NaCs2SbCl6 double perovskite by r2SCAN, calibrated => isomer shift of ¹²¹Sb -10.95 mm/s